DFT results

compound & case & theory & remark & result \\
\hline
am-SiO2 with a surface F concentration of 4.1 at./nm² & surface Si atom (bonded to 4 O, and to N of the adsorbate; 1.2 Å below the adsorbate-free surface's top heavy atom) beside intact adsorbed HfCp(NMe2)3, adsorbate coverage of 0.69 per nm² & r²SCAN ΔSCF on r²SCAN+rVV10 geometries & its lab check passed, but had no case like this; one small patch, and a learned potential made the glass; the surface is metastable, as it has a lower form & BE(Si 2p3/2) relative to E_vac of the surface prior to adsorption (single-line experimental calibration) 109.00 eV; Si 2p3/2 core-level shift with respect to the substrate line -0.51 eV; ΔBE_initial(Si 2p3/2) vs. substrate peak -0.01 eV; Si 2p3/2 final-state shift vs. the substrate line -0.50 eV \\
hydroxylated monoclinic HfO2(001), with 7.6 bridging OH per nm² & band of the O-H stretch of hydrogen-bonded OH bonded to two Hf (the lower in wavenumber of 2 such; one mode per cell) at the reacting site before the step O-H* + O-HfCl3* → (O)2HfCl2* + HCl (earlier: HfCl4 binds at O-H and loses Cl as HCl; one surface proton had also moved), 1.1 nm² cell & r²SCAN+rVV10 & not checked against measurements & IR intensity per cell from the dynamic dipole normal to the surface 0.2 km/mol \\